According to r2SCAN+rVV10 shifted to the HSE06 gap, Ba2MnP2 (Ibam) has an index of refraction for a-polarized light (589 nm) of 3.19, a refractive index n along [010] at λ = 589 nm of 3.06 and a refractive index for 589 nm light polarised parallel to the c-axis of 4.06. According to r2SCAN meta-GGA, Y3Pt7Si4 (C2/m) has a DOS(E_F) (with SOC) of 0.34 per eV per atom and a cohesive energy including spin-orbit coupling of 5.93 eV per atom. According to r2SCAN meta-GGA, Ba2SrSc2O6 (I4/mmm) has a hole effective mass in the ab plane of 0.94 m_e. According to r2SCAN meta-GGA, InV3O9 (C2/c) has a number of 5s electrons per indium atom in filled states of 0.5, a centroid of the occupied In 5s PDOS (E_VBM = 0) of -4.94 eV, a number of 5p electrons per indium atom in filled states of 0.6, a centroid of the occupied In 5p PDOS (E_VBM = 0) of -3.31 eV, a number of 3d electrons per vanadium atom in filled states of 2.9 and a centroid of the occupied V 3d PDOS (E_VBM = 0) of -2.99 eV. At the GW (G0W0 from r2SCAN) level, Li8CeO6 (R-3) shows a QP weight at the VBM of 0.75 and a QP renormalization factor Z_CBM of 0.62. According to r2SCAN meta-GGA, LaAgIn5 (P4/mmm) has an elastic modulus c11 of 94.0 GPa, an elastic modulus c12 of 26.2 GPa, an elastic modulus c13 of 44.0 GPa, an elastic modulus c33 of 88.3 GPa, an elastic modulus c44 of 20.1 GPa and an elastic modulus c66 of 26.1 GPa. At the r2SCAN+rVV10 level, Cs6H5I (C2/m) shows an electron effective mass at 8° from [10−1] of 1.1 m_e, an electron effective mass at 7° from [101] of 1.5 m_e and an effective electron mass in the b direction of 1.6 m_e. At the r2SCAN meta-GGA level, V5Mo4Re (P4/mmm) shows a DOS(E_F) (with SOC) of 0.54 per eV per atom. According to r2SCAN+rVV10, Ca3Ir (Cmcm) has a number of 5d electrons per iridium atom in filled states of 8.9 and an occupied Ir 5d band center relative to the Fermi level of -1.90 eV. According to r2SCAN meta-GGA, BaMg2CrN4 (Pmn21) has an elastic modulus c11 of 172 GPa, an elastic modulus c12 of 94.8 GPa, an elastic modulus c13 of 82.3 GPa, an elastic modulus c22 of 134 GPa, an elastic modulus c23 of 42.1 GPa and an elastic modulus c33 of 221 GPa. According to r2SCAN meta-GGA, Eu3BN3 (P4/mmm) has a formation enthalpy of -1.25 eV per atom. At the r2SCAN meta-GGA level, YAgF4 (P4/mmm) shows a ⟨V_Bader⟩(Ag) of 19.2 Å³, a ⟨V_Bader⟩(Y) of 12.0 Å³ and a ⟨V_Bader⟩(F) of 13.5 Å³. According to r2SCAN meta-GGA, LaFe2GeC (Cmcm) has a formation enthalpy of -0.27 eV per atom. According to r2SCAN+rVV10, ZnInGaTe2S2 (C2) has a shear modulus of 21.7 GPa, an elastic modulus of 55.1 GPa, a Poisson ratio (ν) of 0.27, a density of 4.98 g/cc, a bulk modulus of 40.0 GPa and an elastic anisotropy index Aᵁ of 1.1. According to r2SCAN+U, Sr3Mn2RuO9 (P-3m1) has an electric field gradient (EFG) V_zz at manganese nuclei of -0.02 ×10²¹ V/m² and an electric field gradient (EFG) V_zz at ruthenium nuclei of -0.04 ×10²¹ V/m². According to r2SCAN+rVV10, LiAl(NH2)4 (P21/c) has an in-plane electron effective mass of 0.50 m_e, a DOS effective mass m_d* of the conduction band of 0.49 m_e, an effective conduction band density of states (300 K) of 8.7e+18 cm^-3, an energy separation between the two lowest conduction bands of 1.46 eV, a m_h* of 11 m_e and an intralayer hole effective mass of 14 m_e. According to r2SCAN + spin-orbit coupling, TlFeW2O8 (P-3m1) has a magnetocrystalline anisotropy constant of -0.48 MJ/m³ and a magnetic anisotropy energy (MAE) of -0.62 meV per magnetic atom. According to r2SCAN meta-GGA, Ni4Zn3Ga2 (C2/m) has a ρλ product along the least favorable axis of 14.6 ×10⁻¹⁶ Ω m². According to r2SCAN meta-GGA, RbNa3Cu2P2 (Pm) has an energy above the hull (EAH) of 54 meV atom⁻¹, a crystal binding energy relative to isolated atoms of 2.71 eV per atom and a density of 3.22 g/cc. At the r2SCAN meta-GGA level, LaMgH5 (Cmcm) shows a formation enthalpy of -0.48 eV per atom. At the r2SCAN meta-GGA level, La2GeN (Cmcm) shows a bare conduction-electron plasma energy E_p of 2.19 eV, a minimum unscreened ħω_p over polarizations of 1.40 eV, a ħω of the lowest plasmon of 11.53 eV, a solar-weighted absorptance of an optically thick sample of 58 %, a visible light transmittance of a 10 nm film of 40 % and a width of the hyperbolic region of 0.00 eV. At the r2SCAN+U+rVV10 level, Tl2VI4Br2 (C2/m) shows a V atomic magnetic moment μ(V) of 1.23 Bohr magnetons, an I atomic magnetic moment μ(I) of -0.04 Bohr magnetons and a Br atomic magnetic moment μ(Br) of -0.08 Bohr magnetons. According to r2SCAN+rVV10, RbUOCl4 (C2/m) has an energy above the hull (EAH) of 0.0 meV atom⁻¹, a crystal binding energy relative to isolated atoms of 4.61 eV per atom, a density of 4.30 g/cc and an E_form (SOC) of -2.493 eV per atom. According to r2SCAN+U, LiV2O5 (Pnma) has a bulk modulus B_0 of 74 GPa. According to r2SCAN meta-GGA, ordered SrMg2Ga1.5Al0.5 (P-4m2) has a number of 4s electrons per gallium atom in filled states of 1.6, an occupied Ga 4s band center relative to the Fermi level of -5.96 eV, a number of 4p electrons per gallium atom in filled states of 3.3, an occupied Ga 4p band center relative to the Fermi level of -1.59 eV, a number of 3p electrons per aluminum atom in filled states of 2.8 and an occupied Al 3p band center relative to the Fermi level of -1.98 eV. According to r2SCAN meta-GGA, NbPtAu (Cmcm) has a number of 4d electrons per niobium atom in filled states of 4.3, an occupied Nb 4d band center relative to the Fermi level of -2.77 eV, a number of 5d electrons per platinum atom in filled states of 8.8, an occupied Pt 5d band center relative to the Fermi level of -3.99 eV, a number of 5d electrons per gold atom in filled states of 9.6 and an occupied Au 5d band center relative to the Fermi level of -5.17 eV. At the r2SCAN meta-GGA level, Na2Sc2Sb2O (I4/mmm) shows a DOS(E_F) (with SOC) of 0.05 per eV per atom. At the r2SCAN meta-GGA level, MoFe2 Laves phase (P63/mmc) shows a CIELAB lightness of 83, a CIELAB a* of 0.00, a CIELAB yellow-blue coordinate b* of 0.00 and a chroma (C*_ab) of 0.00. According to r2SCAN+rVV10, Tl3HgNp3S8 (P-1) has a nearest-neighbour bond length d(Hg–S) of 2.47 Å, a nearest-neighbour bond length d(Np–S) of 2.65 Å and a nearest-neighbour bond length d(Tl–S) of 3.16 Å. According to r2SCAN meta-GGA, La2NiIr4P3 (P-4m2) has a Ni NQCC (absolute value) of 4.75 MHz and a highest pure quadrupole resonance frequency of nickel of 2.38 MHz. At the r2SCAN+rVV10 level, Al(SeH)Se (Pma2) shows an electron effective mass m* of 0.80 m_e. According to r2SCAN meta-GGA, LaAu2Al2 (I4/mmm) (remark: metallic, and in good metals electrons carry most of the heat) has a Pugh's ratio B/G of 2.76, a speed of sound (longitudinal) of 4.03 km/s, a transverse sound velocity of 1.99 km/s, an average elastic wave velocity v_m of 2.24 km/s, a Debye temperature of 242 K and a κ_L,min of 0.59 W/(m·K).